DFT results

compound; symmetry; system; method; result; experiment
RhAl3; Pm-3m; -; DFT (PBEsol); length of lattice vector a 3.841 Å; -
MoS2; -; free-standing 2D crystal; r2SCAN+rVV10; valence band maximum below the vacuum level 6.16 eV; -
Ga2AlP3(11-20) surface; P3m1; 7.8 Å thick film; DFT (PBE); specific surface energy 0.78 J m-2; -
2H-SiGe(10-10) surface; -; 13.6 Å layer with hydrogen surface passivation; HSE06@PBE; computed energy band gap 1.34 eV; Si0.5Ge0.5 (alloy, amorphous): optical gap 1.45 eV (film, hydrogenated a-Si,Ge:H, about 50 at.% Ge, glow discharge, Tauc plot)